Calculated properties

* 2H-MoS2 [P63/mmc], K on Mo's site: DD-RSH-CAM distance between K and its nearest neighbor S in the -3 charge state 2.66 Å, K dopant offset from the lattice site at q = -3 0.01 Å